Compound  Symmetry  Case  Functional  Remark  Phonon frequency at 50% thermal conductivity accumulation [THz]  Phonon mean free path (MFP) at which cumulative κ reaches 50% of the total [nm]
GaAs  -  point defect Nb$_\text{Ga}$, defect charge +1, spin moment 1 μ$_B$, 1×10²⁰ defects per cm³, 300 K, BTE-RTA, phonon-electron scattering not included  r2SCAN + T-matrix and Boltzmann transport  this method missed its lab check on dopants that give free carriers; the defect's scattering is probably a little low; leaves out scattering by the defect's spin or reorientation; sensitive to a small gap between the defect's levels  1.6  120
β-Ga$_2$O$_3$  C2/m  point defect Br$_\text{O}$, O site (CN = 3, two octahedral Ga neighbors), defect charge +1, defect density 1e20 cm^-3, 300 K, single-mode relaxation time approximation, carrier scattering of phonons excluded  HSE06 (partly with r2SCAN force constants) + T-matrix and Boltzmann transport  the same calculation in r2SCAN missed its lab check on dopants that give free carriers; the defect's scattering is probably a little low  2.1  73